First-principles data

According to DFT-HSE06, the (100) face of monoclinic cesium aluminum telluride (CsAlTe₂) [C2/c] (11.1 Å film) has a calculated smallest valence-to-conduction band gap at the same k-point of 2.704 eV. At the DFT-PBEsol level, the (112̄0) face of trigonal intermetallic Pt₃NiAl₅ [P3m1] (8.3 Å film) shows a work function Φ of 4.7 eV. At the DFT-PBEsol level, a Zn-on-Al substitution (site 2 of 2) in monoclinic hafnium niobium aluminum carbide (Hf₄Nb₂Al₃C₃) [C2/c] (1 in 6) (remark: doubtful) shows a substitution energy E_sub of 0.6 eV. According to HSE12, tetragonal yttrium nickel thallium germanide (Y₂Ni₃TlGe₄) [P4̄m2] has a mean density of states in a window of roughly ±0.4 eV centred on E_F of 0.270 states/eV per atom. At the DFT (LDA) level, the (112̄0) face of rhombohedral YScAsTe [R3m] (8.0 Å film) shows a mean density of states in a window of roughly ±0.2 eV centred on E_F of 0.578 states/eV per atom. According to vdW-DF3-opt2, a neutral missing Se atom in orthorhombic BaAl₂S₂Se₂ [Cccm] (42-atom cell, from the pure elements) (remark: doubtful: it includes the strain energy of another functional's geometry) has an E_form of 3.3 eV. At the DFT-r2SCAN level, the (101) face of tetragonal copper hafnium phosphide (CuHfP₂) [P4/nmm] (9.9 Å film) shows a work function Φ of 5.0 eV. According to vdW-DF-cx, a P-on-Se substitution (site 1 of 3) in trigonal ZrSn₄S₇Se₃ [P3m1] (1 in 9) (remark: doubtful: it includes the strain energy of another functional's geometry) has a substitution energy E_sub of 1.8 eV. At the HSE03 level, the (110) face of tetragonal intermetallic CoPt₂ [I4/mmm] (7.6 Å film) shows a mean density of states in a window of roughly ±0.2 eV centred on E_F of 0.411 states/eV per atom, a spin polarisation near the Fermi level of -0.65 % and a max. atomic spin moment m_s of 2.572 Bohr magnetons. At the DFT-r2SCAN level, a neutral missing Rh atom (site 2 of 3) in tetragonal intermetallic Y₄Rh₃Pt [P4/mmm] (32-atom cell) shows an average outward relaxation of the first-neighbor shell around the defect of 0.000 Å and a maximum change in position of a host atom of 0.006 Å. At the DFT-r2SCAN level, the (001) face of tetragonal intermetallic Mg₄In₄Sn [I4/mmm] (8.8 Å film) shows a mean density of states in a window of roughly ±0.2 eV centred on E_F of 0.423 states/eV per atom. At the DFT-PBEsol level, a neutral missing Li atom (6-fold site) in rhombohedral Li₂NiO₆I [R3] (40-atom cell, from the pure elements) shows an E_form of 4.3 eV. At the DFT-r2SCAN level, a W-on-vanadium substitution in trigonal hafnium vanadium nitride (Hf₂VN₃) [P3̄m1] (1 in 4) (remark: doubtful) shows a mean density of states in a window of roughly ±0.4 eV centred on E_F of 0.509 states/eV per atom. According to OFR2, cubic intermetallic TaMnRuGa [F4̄3m] (remark: doubtful: it includes the strain energy of another functional's geometry) has an E_f of -0.3 eV per atom. At the AK13 level, a vanadium-on-Ag substitution in chalcopyrite AgAlSe₂ (25% V) shows a net μ_spin per cell of 4 Bohr magnetons and a max. atomic spin moment m_s of 3.140 Bohr magnetons. According to DFT-HSE06, a neutral missing Ni atom (site 1 of 4) in monoclinic intermetallic LaY₃Ni₈ [Cm] (36-atom cell) has a mean density of states in a window of roughly ±0.4 eV centred on E_F of 0.411 states/eV per atom. At the DFT-r2SCAN level, the (110) surface of VNi2Al3 [P4/mmm] (3.9 Å film) shows a calculated band gap E_g of 0.0 eV. At the DFT-HSE06 level, an Al-on-Sn substitution (site 2 of 3) in trigonal intermetallic AuCu₂Sn₃ [P3̄m1] (1 in 18) shows a substitution energy E_sub of -0.2 eV. According to DFT-PBEsol, orthorhombic intermetallic Fe₅Ir [Cmmm] has a volume per atom of 12 Å³/atom. According to MS1, Ta substituting for Ti in ZrTiIr2Co2Zn2 [P-4m2] (1 in 4) (remark: doubtful: the average over energy may be far from the value at the Fermi level itself, and can even change the other way) has a mean density of states in a window of roughly ±0.4 eV centred on E_F of 0.444 states/eV per atom. At the DFT-r2SCAN level, a neutral missing Pb atom (next to 6 Te) in monoclinic Pb₄CdSTe₄ [C2/m] (30-atom cell) shows an average outward relaxation of the first-neighbor shell around the defect of 0.006 Å and a maximum change in position of a host atom of 0.179 Å. At the DFT-r2SCAN level, a P-on-Se substitution in a sheet of Mg₂SeI₂ (1 in 9) shows an a of 4.020 Å, a thickness d from the bottommost to the topmost atom of 6.622 Å, a mean dopant–neighbour distance over the 6 closest atoms of 2.673 Å and a change in the in-plane area per atom of -0.992 %. At the DFT-r2SCAN level, the (111) face of cubic molybdenum oxide (MoO₂) [Fm3̄m] (8.5 Å film) shows a valence band maximum below the vacuum level of 5.3 eV. At the r2SCAN+rVV10 level, monoclinic intermetallic ZrTi₄Mn [C2/m] shows a mean density of states in a window of roughly ±0.4 eV centred on E_F of 0.875 states/eV per atom.